{"compound": "vapor-phase ligand metathesis of ZrCl4 with BH3 giving ZrHCl3 and BH2Cl", "method": "PW6B95-D3(BJ)//ωB97X-D3(BJ)", "remark": "not checked against measurements", "reaction enthalpy at 298 K [kJ/mol]": 99.3}